Calculated properties

Q: What does DFT-PBE give for a neutral missing P atom (site 3 of 3) in Ge3 Na1 P3 (Pmc2₁) (pure-element reservoirs, 28-atom supercell) (remark: doubtful: the cell, or its vacuum, may be too small for this result)?
A: The defect formation energy is 1.84 eV.

Q: What does PBE+D3 give for As3 Ga2 In1 (Imm2)?
A: The theoretical smallest direct gap is 0.252 eV.